With DFT-PBE, we obtain for ScCuSn (space group No. 186) a K_0 of 85 GPa. Calculations on KMgCr2F9 (space group No. 156) with r2SCAN+U yield a mean atomic volume of 13 Å3/atom.